Computed values

Compound & Space group & System & Functional & Total magnetic moment per atom [μB/atom] \\
\hline
FeCo2Pt & No. 8 & uniaxial strain ε = -0.75% along [001] & DFT-PBE & 1.61 \\